Calculated properties

| Formula | Symmetry | System | Method | Calculated energy band gap [eV] |
|---|---|---|---|---|
| SrIr3Ga2 | P6/mmm | +2.25% shear strain between [1-100] and [11-20] | DFT-r2SCAN | 0.00 |